Computed values

compound & space group & case & method & remark & work function Φ [eV] \\
\hline
tetragonal LaRh$_2$P$_2$(1 0 0) surface & I4/mmm, No. 139 & 8.3 Å thick film & r²SCAN & - & 4.1 \\
cubic Sc$_6$Al$_2$O(1 1 1) surface & Fm$\bar{3}$m, No. 225 & 20.2 Å thick film & r²SCAN+rVV10 & - & 3.9 \\
orthorhombic HfNb$_2$P(0 1 0) surface & Cmcm, No. 63 & 9.8 Å thick film & r²SCAN+SOC & - & 3.8 \\
tetragonal SrPd$_4$Si$_2$(0 0 1) surface & P4$_2$/mnm, No. 136 & 5.6 Å thick film & r²SCAN+SOC & - & 3.7 \\
cubic LaAuSn(1 1 0) surface & F$\bar{4}$3m, No. 216 & 12.2 Å thick film & PBEsol & - & 3.4 \\
trigonal YGaGe(11$\bar{2}$0) surface & P3m1, No. 156 & 10.3 Å thick film & HSE06 & doubtful: the cell's symmetry or starting geometry may have kept it from a lower structure & 4.1 \\
Zr4InC2S & P-6m2 & (11-20) surface, 5.0 Å film & HISS & - & 3.4 \\
Ti2V4W3 & P-3m1 & (10-10) surface, 11.3 Å film & PBEsol & - & 3.9 \\
tetragonal Au$_2$AgIn(1 0 0) surface & I$\bar{4}$m2, No. 119 & 4.1 Å thick film & HSEsol+SOC & doubtful & 4.3 \\
rhombohedral Pd$_3$Zn$_2$Al$_2$(0001) surface & R$\bar{3}$m, No. 166 & 20.4 Å thick film & r²SCAN-L & - & 4.3 \\
Cu$_3$Sn & - & thin (111)-oriented layer, ≈9 Å thick, Sn → Al substitution at the outermost Sn sites & PBEsol & - & 4.9 \\
tetragonal V$_3$B$_2$(1 0 1) surface & P4/mbm, No. 127 & 6.6 Å thick film & PBEsol & - & 3.9 \\
orthorhombic Mg$_3$Ga$_2$Al(0 1 0) surface & Ibam, No. 72 & 21.3 Å thick film & TASK & doubtful & 3.0 \\
hexagonal Mg$_6$In$_2$Ga(10$\bar{1}$0) surface & P$\bar{6}$2m, No. 189 & 6.9 Å thick film & r²SCAN+SOC & - & 4.0 \\
Pd8Sn & I4/mmm & (110) surface, 17.6 Å film & PBEsol & - & 5.1 \\
Zr2Co2Au & P4/mbm & (101) surface, 10.3 Å film & r²SCAN & - & 3.6 \\
rhombohedral LaAuSTe & R$\bar{3}$m, No. 166 & 2D slab, layer count 1 & rVV10 & - & 5.0 \\
tetragonal MnFe$_2$Pt$_2$Ni(1 1 0) surface & P4/mmm, No. 123 & 3.8 Å thick film & vdW-DF2 & not the ground state; doubtful & 4.8 \\
rhombohedral Hf$_2$ZrTiN$_4$(11$\bar{2}$0) surface & R$\bar{3}$m, No. 166 & 4.7 Å thick film & r²SCAN+rVV10 & - & 3.4 \\
CsCl-type NpAs & Pm-3m & (110) surface, 12.1 Å film & PBEsol & - & 3.8 \\
tetragonal TaRuAu(1 1 0) surface & I4mm, No. 107 & 11.7 Å thick film & PBEsol & - & 4.9 \\
3R-copper gallium oxide(10$\bar{1}$0) surface & - & 6.0 Å thick film & r²SCAN & - & 6.0 \\
Fe2PtPd & P4/mmm & (110) surface, 7.6 Å film & r²SCAN & - & 4.7 \\
Y$_3$NiIn$_5$ & - & thin (10$\bar{1}$0)-oriented layer, ~13 Å thick, indexed on the ordered crystal's axes, outermost In replaced by Cd & LDA & - & 3.1 \\